Calculated properties

At the TASK level, monoclinic C14H8Se2 in P2_1/c ((100) plane strained biaxially by -1%) shows a theoretical minimum direct energy gap of 2.808 eV.
According to r²SCAN+rVV10, trigonal VPt2S6 in P-3m1 (under 8 GPa pressure) has a mean density of states in a window of roughly ±0.2 eV centred on EF of 0.291 states/eV per atom, a spin polarization near EF of 64.61 % and a largest atomic spin magnetic moment of 1.440 μ_B.
At the DFT-PBEsol level, Nb7Sn in I4/mmm (+2.4% biaxial strain in the (110) plane) shows a mean density of states in a window of roughly ±0.2 eV centred on EF of 1.191 states/eV per atom, an energy relative to the unstrained structure of 12.48 meV/atom and a mean in-plane normal stress in the tension-positive convention of 4.312 GPa.
According to DFT-PBEsol, trigonal TiNbNi2Cd2 in P-3m1 has a mean density of states in a window of roughly ±0.2 eV centred on EF of 0.522 states/eV per atom.
According to N12, delta-Pd2Al3 (sheared by +1.12% between the [0001] and [11-20] axes) has a mean density of states in a window of roughly ±0.2 eV centred on EF of 0.249 states/eV per atom, an energy relative to the unstrained structure of 0.327 meV/atom and a τ of 0.618 GPa.
According to DFT-HSE06, orthorhombic Cu2GeSSe2 in Cmc2_1 (sheared by +1.12% between the [100] and [010] axes) has an average nearest-neighbor distance ⟨dNN⟩ of 2.313 Å, a smallest first-neighbour distance of copper of 2.306 Å and a longest Cu–neighbour distance in the first coordination sphere of 2.471 Å.
According to DFT-PBEsol, hexagonal ordered Na0.5Li0.5BC in P-6m2 (+1% uniaxial deformation along [0001]) has a volume per atom of 8.6 Å³/atom.
According to DFT-HSE06, orthorhombic ordered Mg0.2Cd0.4Hg0.4Se in C222_1 has an energy relative to the I-4m2 ordering of 1.549 meV/atom.
According to DFT-PBEsol, tetragonal Fe8Ag in I4/mmm ((001) plane strained biaxially by -2.4%) has a total magnetic moment per atom of 2.16 μB/atom.
At the PET-OMAD-S (machine-learned potential) level, cubic Cs2NbI6 in Fm-3m ((110) plane strained biaxially by +2.4%) shows a volume per atom of 41.7 Å³/atom.
According to SCAN+rVV10, tetragonal AgCrTeF2 in P4/mmm (ferromagnetic alignment) has a total magnetic moment per atom of 0.66 μB/atom.
At the rVV10 level, monoclinic Mn2GeCl6 in C2/m (remark: doubtful) shows a me* of 1.99 m_0.